Relaxed structures from a DFT study of interstitial O at the threading edge (a-type) dislocation in GaN (P63mc)

They can include metastable forms and reference structures, such as a clean host or a free molecule. Learned potentials proposed many of the starting structures, and made any amorphous part.

The defect in the dipole's cell (Ga340N340O, charge -2), relaxed in r2SCAN:
681
Lattice="27.1075 0 -0.0001 1.6682 27.6389 -0.0003 0 0 10.3674" pbc="T T T"
Ga 16.075 0.302 0.002
Ga 12.671 0.515 0.003
Ga 9.28 0.688 0.001
Ga 14.473 3.076 0
Ga 11.065 3.293 -0.001
Ga 7.608 3.463 0
Ga 18.035 8.421 0.001
Ga 14.951 8.563 0.002
Ga 11.941 8.772 0
Ga 19.636 11.165 0.001
Ga 16.605 11.314 0.003
Ga 13.615 11.521 0.001
Ga 18.173 14.062 0.003
Ga 15.193 14.283 0.004
Ga 12.213 14.504 0.003
Ga 9.173 14.633 -0.001
Ga 19.741 16.782 0.002
Ga 16.78 17.043 0.009
Ga 13.777 17.239 0.008
Ga 10.725 17.37 0.004
Ga 23.961 19.516 0.019
Ga 18.478 19.784 0.026
Ga 15.437 19.969 0.015
Ga 12.338 20.102 0.008
Ga 9.203 20.165 0.001
Ga 20.848 22.323 0.025
Ga 17.409 22.607 0.012
Ga 25.157 22.634 0.04
Ga 14.11 22.786 0.008
Ga 10.857 22.885 0.002
Ga 19.353 25.152 0.006
Ga 15.932 25.386 0.008
Ga 9.254 25.627 -0.001
Ga 12.572 25.558 0.003
N 25.078 22.562 1.847
N 21.159 8.367 1.947
N 24.296 8.4 1.944
N 27.409 8.53 1.942
N 3.333 8.759 1.936
N 11.93 8.795 1.94
N 6.157 9.162 1.891
N 9.115 9.187 1.89
N 22.705 11.149 1.935
N 19.639 11.174 1.941
N 16.611 11.33 1.946
N 25.759 11.253 1.932
N 1.649 11.484 1.932
N 13.621 11.542 1.944
N 4.584 11.79 1.921
N 10.689 11.822 1.926
N 7.634 11.926 1.919
N 21.176 13.906 1.925
N 24.213 13.959 1.917
N 18.18 14.076 1.94
N 27.188 14.217 1.923
N 15.202 14.303 1.947
N 3.053 14.477 1.926
N 12.226 14.524 1.941
N 6.096 14.632 1.93
N 9.18 14.646 1.935
N 22.689 16.601 1.89
N 19.736 16.799 1.927
N 25.635 16.938 1.904
N 16.779 17.063 1.95
N 1.509 17.19 1.919
N 13.78 17.257 1.949
N 4.552 17.351 1.93
N 7.64 17.414 1.939
N 10.729 17.381 1.945
N 21.337 19.518 1.906
N 24.01 19.61 1.863
N 26.988 19.895 1.899
N 2.946 20.056 1.923
N 6.066 20.149 1.938
N 9.205 20.167 1.947
N 28.242 22.681 1.921
N 4.382 22.828 1.938
N 7.62 22.895 1.95
N 26.307 25.262 1.945
N 2.592 25.422 1.945
N 19.452 0.138 1.965
N 22.804 0.16 1.961
N 16.068 0.282 1.968
N 26.23 0.338 1.955
N 2.527 0.514 1.958
N 12.667 0.491 1.968
N 5.921 0.677 1.967
N 9.279 0.672 1.971
N 17.823 2.909 1.963
N 21.132 2.865 1.959
N 24.457 2.916 1.959
N 0.734 3.068 1.959
N 14.469 3.055 1.966
N 4.149 3.261 1.965
N 11.063 3.265 1.97
N 7.608 3.456 1.981
N 19.519 5.614 1.957
N 22.772 5.607 1.955
N 16.258 5.701 1.961
N 26.05 5.684 1.956
N 2.274 5.849 1.96
N 12.95 5.869 1.965
N 5.69 6.123 1.974
N 9.54 6.148 1.975
N 18.032 8.428 1.95
N 14.944 8.578 1.95
N 18.449 19.806 1.959
N 15.42 19.983 1.955
N 12.331 20.108 1.952
N 20.804 22.343 1.99
N 17.382 22.6 1.964
N 14.096 22.779 1.962
N 10.853 22.878 1.957
N 22.795 24.995 1.968
N 19.33 25.139 1.974
N 15.917 25.367 1.969
N 12.566 25.543 1.965
N 5.942 25.567 1.954
N 9.255 25.613 1.961
Ga 22.726 18.396 2.524
Ga 19.472 1.986 2.59
Ga 22.799 2.003 2.588
Ga 16.118 2.122 2.593
Ga 26.18 2.16 2.589
Ga 2.475 2.344 2.592
Ga 12.726 2.329 2.597
Ga 5.904 2.53 2.597
Ga 9.306 2.529 2.599
Ga 21.143 4.704 2.59
Ga 17.871 4.75 2.592
Ga 24.425 4.753 2.589
Ga 0.644 4.896 2.59
Ga 14.565 4.891 2.593
Ga 4.035 5.091 2.597
Ga 11.183 5.101 2.598
Ga 7.602 5.317 2.635
Ga 22.738 7.447 2.591
Ga 16.438 7.539 2.596
Ga 19.578 7.454 2.593
Ga 25.895 7.521 2.59
Ga 1.907 7.669 2.592
Ga 13.345 7.693 2.597
Ga 4.928 7.884 2.594
Ga 10.339 7.905 2.595
Ga 21.168 10.203 2.591
Ga 24.261 10.237 2.588
Ga 18.083 10.266 2.596
Ga 15.048 10.422 2.596
Ga 27.326 10.37 2.587
Ga 3.218 10.6 2.586
Ga 12.056 10.636 2.592
Ga 6.138 10.955 2.588
Ga 9.138 10.974 2.59
Ga 19.64 13.004 2.592
Ga 22.71 12.978 2.582
Ga 25.765 13.088 2.579
Ga 16.63 13.173 2.595
Ga 1.639 13.331 2.579
Ga 13.647 13.389 2.594
Ga 4.609 13.605 2.586
Ga 10.673 13.634 2.594
Ga 7.639 13.726 2.59
Ga 21.171 15.721 2.581
Ga 24.249 15.783 2.564
Ga 18.191 15.916 2.592
Ga 27.187 16.068 2.57
Ga 15.224 16.152 2.598
Ga 3.063 16.309 2.579
Ga 12.224 16.353 2.597
Ga 6.105 16.452 2.587
Ga 9.175 16.466 2.593
Ga 19.829 18.635 2.595
Ga 25.546 18.814 2.564
Ga 16.882 18.912 2.606
Ga 1.441 19.032 2.567
Ga 13.844 19.095 2.6
Ga 4.518 19.182 2.58
Ga 7.634 19.243 2.588
Ga 10.753 19.212 2.594
Ga 18.987 21.586 2.623
Ga 26.613 21.699 2.566
Ga 15.688 21.807 2.592
Ga 2.777 21.884 2.568
Ga 12.448 21.939 2.592
Ga 6.009 21.981 2.58
Ga 9.228 21.999 2.588
Ga 21.02 24.165 2.593
Ga 24.616 24.233 2.576
Ga 17.565 24.419 2.597
Ga 28.033 24.493 2.563
Ga 14.203 24.609 2.594
Ga 4.29 24.655 2.577
Ga 7.603 24.729 2.586
Ga 10.894 24.714 2.591
Ga 22.803 26.862 2.586
Ga 19.401 26.982 2.589
Ga 26.225 27.061 2.588
Ga 2.524 27.243 2.583
Ga 15.993 27.199 2.594
Ga 5.917 27.404 2.587
Ga 12.607 27.384 2.594
Ga 9.264 27.457 2.591
Ga 7.641 8.445 2.719
Ga 22.308 21.112 2.858
O 21.103 20.899 4.332
N 23.612 21.352 4.305
N 26.182 2.196 4.55
N 21.144 4.721 4.549
N 24.425 4.773 4.547
N 0.64 4.92 4.548
N 22.737 7.447 4.538
N 16.445 7.533 4.541
N 19.58 7.452 4.541
N 25.89 7.52 4.535
N 1.891 7.66 4.53
N 13.363 7.679 4.536
N 4.897 7.859 4.523
N 10.376 7.878 4.524
N 7.645 8.152 4.512
N 18.076 10.248 4.537
N 21.165 10.189 4.533
N 24.266 10.223 4.529
N 15.037 10.396 4.538
N 27.335 10.35 4.527
N 3.231 10.577 4.525
N 12.047 10.613 4.532
N 6.155 10.91 4.506
N 9.125 10.931 4.507
N 19.627 12.977 4.528
N 22.712 12.955 4.519
N 16.601 13.133 4.535
N 25.782 13.061 4.516
N 1.661 13.302 4.521
N 13.626 13.36 4.537
N 4.628 13.577 4.518
N 10.657 13.608 4.526
N 7.641 13.702 4.519
N 21.159 15.689 4.508
N 24.256 15.749 4.492
N 18.136 15.847 4.527
N 27.208 16.029 4.511
N 15.196 16.119 4.541
N 3.082 16.283 4.518
N 12.205 16.329 4.537
N 6.113 16.434 4.525
N 9.17 16.448 4.531
N 22.701 18.384 4.451
N 19.676 18.497 4.511
N 25.575 18.738 4.498
N 16.829 18.879 4.546
N 1.459 19.005 4.509
N 13.817 19.074 4.546
N 4.528 19.169 4.525
N 7.635 19.234 4.534
N 10.743 19.199 4.541
N 26.697 21.709 4.505
N 2.8 21.889 4.525
N 6.015 21.986 4.537
N 9.224 22.003 4.545
N 24.609 24.354 4.525
N 28.045 24.54 4.529
N 4.298 24.682 4.54
N 7.606 24.748 4.548
N 26.226 27.104 4.549
N 2.531 27.287 4.546
N 19.468 2.017 4.556
N 22.801 2.032 4.552
N 16.113 2.156 4.557
N 2.479 2.382 4.555
N 12.72 2.366 4.561
N 5.908 2.557 4.566
N 9.303 2.554 4.569
N 17.871 4.768 4.551
N 14.569 4.912 4.553
N 4.034 5.12 4.559
N 11.186 5.127 4.562
N 7.607 5.328 4.594
N 18.719 21.639 4.58
N 15.603 21.812 4.555
N 12.422 21.942 4.551
N 20.975 24.193 4.573
N 17.531 24.481 4.566
N 14.187 24.639 4.56
N 10.889 24.733 4.554
N 22.788 26.9 4.559
N 19.389 27.027 4.559
N 15.979 27.249 4.559
N 5.923 27.435 4.552
N 12.6 27.415 4.561
N 9.264 27.482 4.558
Ga 22.7 16.632 5.139
Ga 23.98 19.696 5.117
Ga 26.95 19.894 5.137
Ga 24.863 22.457 5.112
Ga 19.455 0.155 5.18
Ga 22.807 0.169 5.173
Ga 16.067 0.311 5.186
Ga 26.218 0.353 5.177
Ga 2.52 0.54 5.178
Ga 12.664 0.524 5.187
Ga 5.917 0.695 5.182
Ga 9.277 0.692 5.185
Ga 17.825 2.925 5.182
Ga 21.135 2.876 5.179
Ga 24.457 2.932 5.177
Ga 0.727 3.092 5.179
Ga 14.471 3.079 5.183
Ga 4.145 3.291 5.18
Ga 11.063 3.296 5.183
Ga 7.606 3.464 5.184
Ga 19.523 5.62 5.181
Ga 22.772 5.615 5.179
Ga 16.265 5.707 5.18
Ga 26.045 5.695 5.176
Ga 2.264 5.861 5.173
Ga 12.958 5.877 5.176
Ga 5.689 6.147 5.171
Ga 9.536 6.176 5.171
Ga 18.035 8.42 5.185
Ga 21.161 8.364 5.182
Ga 24.295 8.397 5.179
Ga 27.404 8.522 5.179
Ga 14.95 8.56 5.186
Ga 3.324 8.741 5.18
Ga 11.94 8.772 5.184
Ga 6.189 9.108 5.162
Ga 9.086 9.132 5.161
Ga 22.709 11.143 5.179
Ga 19.637 11.163 5.184
Ga 25.766 11.246 5.176
Ga 16.601 11.306 5.187
Ga 1.656 11.469 5.174
Ga 13.613 11.52 5.184
Ga 4.602 11.766 5.174
Ga 10.671 11.795 5.179
Ga 7.634 11.904 5.175
Ga 21.178 13.9 5.177
Ga 18.16 14.04 5.186
Ga 24.221 13.959 5.168
Ga 27.198 14.207 5.167
Ga 15.189 14.279 5.186
Ga 3.064 14.462 5.172
Ga 12.21 14.503 5.186
Ga 6.1 14.62 5.178
Ga 9.171 14.632 5.182
Ga 19.695 16.727 5.187
Ga 25.63 16.94 5.156
Ga 16.767 17.039 5.187
Ga 1.504 17.181 5.162
Ga 13.768 17.238 5.191
Ga 4.548 17.343 5.174
Ga 7.634 17.407 5.181
Ga 10.72 17.37 5.188
Ga 21.24 19.3 5.2
Ga 18.428 19.788 5.182
Ga 15.406 19.974 5.196
Ga 2.924 20.056 5.165
Ga 6.055 20.15 5.177
Ga 12.323 20.103 5.191
Ga 9.197 20.165 5.185
Ga 20.498 22.376 5.216
Ga 17.261 22.648 5.209
Ga 28.208 22.694 5.154
Ga 4.366 22.838 5.169
Ga 14.063 22.794 5.191
Ga 7.611 22.904 5.179
Ga 10.842 22.888 5.186
Ga 22.805 24.996 5.175
Ga 19.32 25.175 5.189
Ga 26.272 25.241 5.17
Ga 2.572 25.442 5.168
Ga 15.909 25.409 5.191
Ga 5.933 25.585 5.176
Ga 9.25 25.63 5.183
Ga 12.562 25.565 5.187
N 24.979 22.51 7.032
N 22.802 0.155 7.143
N 26.229 0.336 7.14
N 2.527 0.514 7.142
N 17.823 2.908 7.147
N 21.131 2.863 7.143
N 24.456 2.914 7.142
N 0.733 3.067 7.143
N 14.469 3.054 7.149
N 4.149 3.261 7.149
N 19.519 5.613 7.141
N 22.772 5.607 7.139
N 16.258 5.7 7.145
N 26.05 5.684 7.14
N 2.274 5.85 7.144
N 12.95 5.869 7.149
N 18.032 8.426 7.134
N 21.159 8.366 7.131
N 24.296 8.399 7.128
N 27.408 8.531 7.126
N 14.943 8.576 7.134
N 3.332 8.761 7.12
N 11.93 8.794 7.124
N 6.156 9.163 7.074
N 9.114 9.187 7.073
N 22.705 11.148 7.119
N 19.638 11.171 7.124
N 16.609 11.326 7.13
N 25.758 11.254 7.116
N 1.646 11.489 7.117
N 13.62 11.541 7.128
N 4.583 11.792 7.105
N 10.688 11.822 7.11
N 7.633 11.927 7.103
N 21.173 13.9 7.107
N 24.211 13.959 7.099
N 18.175 14.066 7.125
N 27.179 14.229 7.109
N 15.2 14.301 7.13
N 3.05 14.48 7.11
N 12.224 14.524 7.124
N 6.094 14.632 7.114
N 9.178 14.646 7.119
N 22.682 16.587 7.055
N 19.718 16.774 7.118
N 25.606 16.969 7.097
N 16.773 17.059 7.132
N 1.499 17.196 7.102
N 13.776 17.257 7.133
N 4.547 17.351 7.114
N 7.636 17.414 7.123
N 10.726 17.381 7.129
N 21.27 19.421 7.079
N 23.902 19.701 7.081
N 18.424 19.796 7.129
N 26.961 19.902 7.076
N 15.406 19.985 7.139
N 2.932 20.056 7.108
N 6.06 20.149 7.122
N 12.325 20.109 7.136
N 9.2 20.167 7.131
N 20.734 22.32 7.145
N 28.237 22.688 7.108
N 4.378 22.827 7.124
N 14.086 22.781 7.15
N 7.617 22.895 7.134
N 10.849 22.879 7.142
N 22.786 24.987 7.148
N 26.304 25.25 7.13
N 2.591 25.423 7.129
N 12.564 25.544 7.15
N 5.941 25.567 7.138
N 9.254 25.613 7.145
N 19.451 0.136 7.15
N 16.068 0.28 7.152
N 12.666 0.492 7.153
N 5.92 0.677 7.151
N 9.278 0.673 7.155
N 11.063 3.265 7.154
N 7.608 3.456 7.165
N 5.69 6.124 7.158
N 9.54 6.148 7.159
N 17.35 22.608 7.17
N 19.329 25.132 7.158
N 15.913 25.37 7.154
Ga 24.24 15.78 7.747
Ga 27.17 16.088 7.749
Ga 22.712 18.357 7.708
Ga 25.489 18.863 7.71
Ga 1.416 19.039 7.744
Ga 22.207 21.005 7.731
Ga 26.582 21.73 7.663
Ga 2.769 21.884 7.744
Ga 24.62 24.207 7.708
Ga 28.032 24.497 7.74
Ga 19.472 1.985 7.773
Ga 22.798 2 7.769
Ga 16.119 2.12 7.777
Ga 26.179 2.159 7.771
Ga 2.475 2.344 7.775
Ga 12.726 2.329 7.781
Ga 5.904 2.53 7.781
Ga 9.306 2.529 7.783
Ga 17.871 4.749 7.776
Ga 21.143 4.703 7.774
Ga 24.425 4.752 7.772
Ga 0.644 4.895 7.774
Ga 14.565 4.89 7.777
Ga 4.035 5.091 7.78
Ga 11.183 5.101 7.782
Ga 7.603 5.317 7.819
Ga 22.738 7.446 7.774
Ga 16.438 7.538 7.78
Ga 19.578 7.453 7.777
Ga 25.895 7.521 7.774
Ga 1.906 7.67 7.776
Ga 13.344 7.692 7.781
Ga 4.927 7.885 7.778
Ga 10.338 7.905 7.779
Ga 21.167 10.202 7.775
Ga 24.261 10.237 7.771
Ga 18.083 10.264 7.78
Ga 15.046 10.42 7.781
Ga 27.325 10.371 7.771
Ga 3.216 10.603 7.769
Ga 12.056 10.636 7.776
Ga 6.137 10.956 7.772
Ga 9.137 10.974 7.774
Ga 19.638 12.999 7.776
Ga 22.709 12.976 7.765
Ga 25.764 13.089 7.762
Ga 16.625 13.168 7.781
Ga 1.633 13.339 7.762
Ga 13.645 13.388 7.778
Ga 4.605 13.607 7.77
Ga 10.671 13.634 7.778
Ga 7.637 13.726 7.774
Ga 21.168 15.711 7.763
Ga 18.175 15.901 7.783
Ga 15.218 16.15 7.78
Ga 3.055 16.313 7.761
Ga 12.22 16.352 7.781
Ga 6.1 16.453 7.77
Ga 9.172 16.466 7.777
Ga 19.763 18.595 7.788
Ga 16.862 18.909 7.785
Ga 13.835 19.093 7.784
Ga 4.508 19.183 7.761
Ga 7.63 19.243 7.772
Ga 10.749 19.211 7.779
Ga 18.937 21.575 7.79
Ga 15.67 21.804 7.791
Ga 12.443 21.939 7.78
Ga 6.005 21.98 7.764
Ga 9.226 21.999 7.773
Ga 21.026 24.153 7.771
Ga 17.563 24.426 7.787
Ga 14.201 24.611 7.78
Ga 4.289 24.655 7.759
Ga 7.602 24.729 7.769
Ga 10.892 24.714 7.776
Ga 22.801 26.856 7.763
Ga 19.403 26.977 7.776
Ga 26.222 27.054 7.758
Ga 2.524 27.244 7.765
Ga 15.992 27.2 7.781
Ga 5.916 27.404 7.77
Ga 12.607 27.384 7.779
Ga 9.264 27.457 7.775
Ga 7.641 8.445 7.902
N 22.7 18.323 9.622
N 25.563 18.776 9.648
N 26.661 21.698 9.647
N 19.47 2.016 9.739
N 22.803 2.037 9.735
N 16.116 2.15 9.741
N 26.182 2.198 9.732
N 2.479 2.381 9.738
N 12.724 2.359 9.745
N 21.144 4.722 9.732
N 17.871 4.767 9.735
N 24.425 4.775 9.73
N 0.641 4.921 9.732
N 14.57 4.91 9.737
N 4.034 5.12 9.743
N 11.188 5.125 9.746
N 22.737 7.448 9.722
N 16.445 7.534 9.725
N 19.579 7.453 9.725
N 25.89 7.521 9.719
N 1.892 7.661 9.714
N 13.365 7.679 9.72
N 4.897 7.86 9.707
N 10.376 7.878 9.708
N 7.645 8.152 9.696
N 18.076 10.25 9.721
N 21.165 10.19 9.717
N 24.266 10.223 9.713
N 15.041 10.401 9.722
N 27.336 10.35 9.71
N 3.231 10.579 9.709
N 12.049 10.614 9.716
N 6.156 10.911 9.69
N 9.126 10.931 9.691
N 19.627 12.979 9.712
N 22.713 12.955 9.703
N 16.612 13.147 9.721
N 25.785 13.06 9.699
N 1.66 13.307 9.704
N 13.63 13.363 9.721
N 4.628 13.578 9.702
N 10.659 13.609 9.71
N 7.642 13.702 9.702
N 21.16 15.683 9.689
N 24.261 15.742 9.677
N 18.171 15.884 9.718
N 27.204 16.043 9.69
N 15.209 16.124 9.725
N 3.081 16.286 9.701
N 12.212 16.332 9.721
N 6.114 16.434 9.708
N 9.173 16.449 9.715
N 19.787 18.585 9.708
N 16.875 18.885 9.731
N 1.447 19.011 9.691
N 13.839 19.077 9.731
N 4.526 19.17 9.708
N 7.638 19.234 9.718
N 10.752 19.201 9.726
N 22.203 21.104 9.672
N 2.787 21.885 9.706
N 12.45 21.941 9.738
N 6.014 21.985 9.721
N 9.232 22.003 9.73
N 21.026 24.205 9.748
N 24.603 24.324 9.686
N 28.043 24.535 9.713
N 14.204 24.63 9.744
N 4.298 24.68 9.723
N 7.608 24.747 9.732
N 10.896 24.73 9.738
N 22.802 26.905 9.74
N 19.399 27.016 9.745
N 26.224 27.112 9.725
N 15.99 27.232 9.745
N 2.531 27.286 9.729
N 5.923 27.434 9.736
N 12.605 27.409 9.745
N 9.266 27.479 9.742
N 5.909 2.555 9.75
N 9.305 2.551 9.753
N 7.609 5.328 9.778
N 18.968 21.593 9.756
N 15.685 21.806 9.75
N 17.57 24.455 9.751
Ga 6.189 9.108 10.345
Ga 9.087 9.131 10.345
Ga 27.196 14.211 10.349
Ga 22.697 16.598 10.345
Ga 25.628 16.938 10.336
Ga 1.506 17.183 10.348
Ga 26.95 19.887 10.339
Ga 2.924 20.051 10.35
Ga 28.222 22.695 10.343
Ga 19.458 0.155 10.363
Ga 22.807 0.18 10.361
Ga 26.223 0.36 10.362
Ga 2.521 0.54 10.363
Ga 5.918 0.694 10.366
Ga 17.826 2.924 10.365
Ga 21.135 2.878 10.363
Ga 24.458 2.936 10.362
Ga 0.729 3.093 10.363
Ga 4.146 3.291 10.364
Ga 19.523 5.62 10.364
Ga 22.772 5.616 10.362
Ga 16.265 5.707 10.364
Ga 26.045 5.696 10.36
Ga 2.264 5.862 10.357
Ga 12.959 5.877 10.359
Ga 5.689 6.148 10.355
Ga 9.537 6.174 10.355
Ga 21.161 8.364 10.366
Ga 24.296 8.398 10.363
Ga 27.405 8.522 10.363
Ga 3.324 8.742 10.363
Ga 22.709 11.143 10.363
Ga 25.768 11.245 10.36
Ga 1.656 11.472 10.357
Ga 4.602 11.767 10.357
Ga 10.672 11.796 10.363
Ga 7.635 11.904 10.359
Ga 21.176 13.897 10.363
Ga 24.225 13.952 10.354
Ga 3.065 14.463 10.356
Ga 6.101 14.62 10.361
Ga 4.55 17.343 10.358
Ga 7.636 17.407 10.365
Ga 21.355 19.468 10.36
Ga 6.056 20.148 10.36
Ga 4.364 22.837 10.354
Ga 7.614 22.903 10.363
Ga 22.802 25.015 10.363
Ga 26.299 25.282 10.36
Ga 2.577 25.443 10.355
Ga 5.935 25.583 10.36
